Calculated properties

With DFT (PBEsol), we obtain for Al3CuPt2 (P-4m2) a DOS near E_F (about ±0.4 eV) of 0.392 states/eV per atom. With DFT (PBEsol), we obtain for Si on the P site in ordered In0.5Ga0.5P0.5Sb0.5 (P3m1) (25% Si-doped) a DOS near E_F (about ±0.4 eV) of 0.166 states/eV per atom. With DFT (PBEsol), we obtain for Zn8Ag4La (C2/m) a DOS near E_F (about ±0.4 eV) of 0.460 states/eV per atom. Calculations on Ga2Zn3Ge3N8 (Cmm2) with DFT (PBEsol) yield a DOS near E_F (about ±0.4 eV) of 0.044 states/eV per atom. With HSE06 hybrid DFT, we obtain for the neutral Ag vacancy (8-fold site) in Ag2Pd2Sr7 (Imm2) (33 atoms/cell) a DOS near E_F (about ±0.4 eV) of 0.517 states/eV per atom. Calculations on α-ditantalum carbide (P-3m1) with SCAN+rVV10 yield a DOS near E_F (about ±0.4 eV) of 0.236 states/eV per atom. Calculations on SnNiSc (P-62m) with HSEsol yield a DOS near E_F (about ±0.4 eV) of 0.279 states/eV per atom. Calculations on Pt on the Ni site in CuNi4Zr (F-43m) (site fraction 1/16) with r2SCAN meta-GGA yield a DOS near E_F (about ±0.4 eV) of 0.645 states/eV per atom. With r2SCAN+SOC, we obtain for P on the C site (site 1 of 3) in ZrHfCN (P3m1) (16.7% P-doped) a DOS near E_F (about ±0.4 eV) of 0.241 states/eV per atom. Calculations on Pt2V3Ta3 (R32) with r2SCAN meta-GGA yield a DOS near E_F (about ±0.4 eV) of 1.080 states/eV per atom and an alloy formation enthalpy from the Pm-3n parent compounds V3Pt and Ta3Pt of 17.75 meV atom⁻¹. Calculations on Cu2SbTe3 (Cc) with DFT (PBEsol) yield a DOS near E_F (about ±0.4 eV) of 0.463 states/eV per atom, a G_VRH of 9.67 GPa, a Young's modulus E in the Hill approximation of 26.81 GPa, a Poisson's ratio (Hill) of 0.386, a polycrystalline longitudinal sound velocity of 2.854 km/s and a transverse elastic wave velocity in the polycrystal of 1.231 km/s. Calculations on the neutral Te vacancy (8-fold site) in PuTe2 (plutonium ditelluride) (P4/nmm) (24 atoms/cell) with DFT (PBEsol) yield a DOS near E_F (about ±0.4 eV) of 2.331 states/eV per atom, a spin polarisation near the Fermi level of 90.71 % and a highest spin moment of any atom of 4.970 μ_B. With DFT (PBEsol), we obtain for a neutral Ba vacancy (next to 3 Ag) in Ba8AuAg3 (R-3m) (24-atom cell) a DOS near E_F (about ±0.4 eV) of 1.091 states/eV per atom. Calculations on Pt2IrRuLa8 (P2/m) with HSE06 hybrid DFT yield a DOS near E_F (about ±0.4 eV) of 0.722 states/eV per atom. With r2SCAN meta-GGA, we obtain for vanadium on the Ti site in Al5CuTi (R3m) (site fraction 1/4) a DOS near E_F (about ±0.4 eV) of 0.554 states/eV per atom. With r2SCAN+SOC, we obtain for Nb on the Hf site in TaTiHf2N (P4/mmm) (site fraction 1/12) a DOS near E_F (about ±0.4 eV) of 0.653 states/eV per atom. Calculations on ZrNb2Co4Ge4 (Immm) with DFT (PBEsol) yield a DOS near E_F (about ±0.4 eV) of 0.705 states/eV per atom, a G_VRH of 94.92 GPa, a Young's modulus E in the Hill approximation of 246.2 GPa, a max. Γ phonon freq. (computed cell) of 320.1 1/cm, an alloy formation enthalpy from the Immm parent compounds Nb3Co4Ge4 and Zr3Co4Ge4 of -17.30 meV atom⁻¹ and a Poisson's ratio (Hill) of 0.297. Calculations on a neutral Pd-on-Ga antisite in Ga2AgPd2Sc (P-3m1) (36 atoms/cell) with mBEEF yield a DOS near E_F (about ±0.4 eV) of 0.403 states/eV per atom. With DFT (PBEsol), we obtain for a neutral Zr-on-vanadium antisite in Rh6VZr (P4/mmm) (32 atoms/cell) a DOS near E_F (about ±0.4 eV) of 0.784 states/eV per atom. Calculations on the neutral Mo vacancy in MoZrO4 (Cmmm) (24 atoms/cell) with r2SCAN meta-GGA yield a DOS near E_F (about ±0.4 eV) of 0.141 states/eV per atom, a spin polarisation near the Fermi level of 64.39 %, a net spin magnetization integrated over the cell of 2 μ_B and a highest spin moment of any atom of 1.175 μ_B. With HSE06 hybrid DFT, we obtain for a neutral Mo-on-Se antisite (site 4 of 4) in Mo2WNbSe8 (Imm2) (24 atoms/cell) a DOS near E_F (about ±0.4 eV) of 0.049 states/eV per atom. Calculations on a neutral Pt vacancy in TiCo4Pt (F-43m) (24-atom cell) with DFT (PBEsol) (remark: doubtful) yield a DOS near E_F (about ±0.4 eV) of 1.279 states/eV per atom, a spin polarisation near the Fermi level of -58.72 %, a net spin magnetization integrated over the cell of 21.53 μ_B and a highest spin moment of any atom of 1.502 μ_B. With GAM, we obtain for Ag6AuCu3 (C2) (remark: doubtful: the k-mesh, or the interpolation on it, may be too coarse) a DOS near E_F (about ±0.4 eV) of 0.264 states/eV per atom. Calculations on Ge on the Pt site in isoferroplatinum (Pt3Fe) (site fraction 1/24) with DFT (PBEsol) (remark: not the ground state) yield a DOS near E_F (about ±0.4 eV) of 1.062 states/eV per atom, a spin polarisation near the Fermi level of -46.43 %, a net spin magnetization integrated over the cell of 33.38 μ_B and a highest spin moment of any atom of 3.259 μ_B. With HSE06 hybrid DFT, we obtain for a neutral Pd-on-Pt antisite (site 1 of 2) in AuPdPt2Ba6 (R3) (30 atoms/cell) a DOS near E_F (about ±0.4 eV) of 0.522 states/eV per atom. Calculations on AuRhSr2N (P4/mmm) with SCAN yield a DOS near E_F (about ±0.4 eV) of 0.372 states/eV per atom. Calculations on a neutral Ta-on-Ni antisite in TaNi3 (P63/mmc) (24-atom cell) with DFT (PBEsol) yield a DOS near E_F (about ±0.4 eV) of 0.627 states/eV per atom. Calculations on WHfSi (Pnma) with DFT (PBEsol) yield a DOS near E_F (about ±0.4 eV) of 0.402 states/eV per atom. Calculations on ordered HfTaSeTe0.5S2.5 (Cm) with HSE06 hybrid DFT yield a DOS near E_F (about ±0.4 eV) of 0.308 states/eV per atom. With r2SCAN meta-GGA, we obtain for Au substituting for Mo (6-fold site) in Mo5Si3 (C2/c) (1 in 20) a DOS near E_F (about ±0.4 eV) of 0.623 states/eV per atom. Calculations on Sc on the Y site in Al3MnY3Si2 (P-62m) (site fraction 1/9) with DFT-LDA (remark: not the ground state) yield a DOS near E_F (about ±0.4 eV) of 0.541 states/eV per atom, a spin polarisation near the Fermi level of -45.60 %, a net spin magnetization integrated over the cell of 4.918 μ_B and a highest spin moment of any atom of 2.052 μ_B. Calculations on In5IrZr (P4/mmm) with r2SCAN-L yield a DOS near E_F (about ±0.4 eV) of 0.435 states/eV per atom.